WTi(010) surface (Cmmm, #65) (11.3-Å-thick slab) was studied in EAM (force field), where its surface energy equals 1.93 J/m².

Within DFT-LDA, FeCo (Cmmm, #65) is found to have a net moment of 2.16 μB per atom. Measurements on FeCo (ordered CsCl type, Pm-3m) find a saturation moment per atom of 2.5 μB (298 K, atomically ordered, approximate value).

Within DFT-LDA, ordered PbSe0.5Te0.5(11-20) surface (R-3m, #166) (4.4-Å-thick slab) is found to have an electron affinity of 3.75 eV.

A sheet of PbSnO2 (Imma) (1 layer) was studied in DFT-LDA, where its electron affinity equals 2.44 eV.

A 2D sheet of CuTe was studied in DFT-LDA, where its work function equals 4.53 eV.

Within GGA-PBE, ordered In0.5Al0.5N (Pmn2_1, #31) is found to have a shear modulus (Hill average) of 80.30 GPa, a Young's modulus (Hill average) of 204.8 GPa, a Poisson's ratio (Hill average) of 0.276, a Vickers hardness (empirical estimate) of 12.12 GPa, a longitudinal speed of sound in a polycrystal of 6.933 km/s and a transverse speed of sound in a polycrystal of 3.860 km/s.

ZnMg5O6 (Cmmm, #65) was studied in HSE, where its calculated band gap equals 4.71 eV.

Within r²SCAN, a neutral Ti vacancy (site 1 of 2) in HfZrTi2O8 (I-4) (24-atom cell, from the pure elements) (remark: doubtful: it includes the strain energy of another functional's geometry) is found to have a defect formation energy of 15.67 eV.